Calculated properties

Task: estimate the r2SCAN result for hexagonal SrCaPd<sub>4</sub>Ge<sub>2</sub> [P-6m2].
Answer: unsigned quadrupole coupling constant (QCC) of Ca 2.58 MHz, Ca NQR frequency ν<sub>NQR</sub> (highest line) 0.553 MHz, electric field gradient V<sub>zz</sub> at Ge 10.0 ×10²¹ V/m², EFG asymmetry parameter η at the Ge site 0.00, unsigned quadrupole coupling constant (QCC) of Ge 47.4 MHz and Ge NQR frequency ν<sub>NQR</sub> (highest line) 7.90 MHz

Task: estimate the r2SCAN result for monoclinic MgAg<sub>8</sub>Sn<sub>2</sub> [C2/m].
Answer: atomic volume 18.6 Å3/atom

Q: What does r2SCAN give for hexagonal CaPt<sub>3</sub>Cu<sub>2</sub> [P6/mmm]?
A: The N(E<sub>F</sub>) including spin-orbit coupling is 0.52 per eV per atom and the cohesive energy per atom with spin-orbit coupling (SOC) is 4.76 eV/atom.

Q: What does r2SCAN give for monoclinic BaWO<sub>4</sub> [P2<sub>1</sub>/c]?
A: The E<sub>g</sub> (r2SCAN, no SOC) is 4.11 eV.

Task: estimate the r2SCAN result for Cs2SnF4 [Cmcm].
Answer: shear modulus of elasticity 7.7 GPa, Young's modulus of elasticity 19.0 GPa, negative ratio of transverse to axial strain 0.23, crystal density 4.20 g/cm3, bulk modulus B 11.4 GPa and universal anisotropic index 0.52

Q: What does r2SCAN give for tetragonal La<sub>2</sub>Pt<sub>4</sub>AgAl<sub>3</sub> [P-4m2]?
A: The volume-specific absorption cross-section σ<sub>abs</sub>/V of a small sphere in H₂O (400–700 nm) is 21 μm²/μm³ and the volume-specific absorption cross-section σ<sub>abs</sub>/V of a small sphere in H₂O (700–1350 nm) is 5.7 μm²/μm³.

Q: What does r2SCAN give for B2 C1 Pr1 Rh2 [I4/mmm]?
A: The Pr 5d PDOS at E<sub>F</sub> (states/eV/Pr atom) is 0.28, the Rh 4d PDOS at E<sub>F</sub> (states/eV/Rh atom) is 0.42, the B 2p PDOS at E<sub>F</sub> (states/eV/B atom) is 0.17 and the C 2p PDOS at E<sub>F</sub> (states/eV/C atom) is 0.30.

Q: What does r2SCAN+rVV10 give for monoclinic Sc<sub>3</sub>Te<sub>2</sub>Se<sub>2</sub> [C2/m]?
A: The elastic constant C<sub>44</sub> is 35.5 GPa, the elastic constant C<sub>55</sub> is 33.9 GPa, the elastic constant C<sub>66</sub> is 48.2 GPa, the elastic constant C<sub>15</sub> is 6.9 GPa, the elastic constant C<sub>25</sub> is -6.7 GPa and the elastic constant C<sub>35</sub> is 9.3 GPa.

Task: estimate the r2SCAN+U+rVV10 result for RbVBrCl4 [C2/m].
Answer: total magnetic moment per atom 0.14 μ_B/atom

Q: What does r2SCAN+U give for tetragonal Ba<sub>2</sub>LaCr<sub>2</sub>TaO<sub>8</sub> [P4/mmm]?
A: The compression modulus is 138 GPa.

Task: estimate the r2SCAN+SOC result for cubic ScFe<sub>4</sub>In [F-43m].
Answer: spin contribution to the magnetization 1.26 T

Task: estimate the r2SCAN result for orthorhombic CuMgAuO<sub>4</sub> [Imma].
Answer: electron effective mass m<sub>e</sub>* along the a direction 0.81 mₑ and b-axis electron effective mass 1.2 mₑ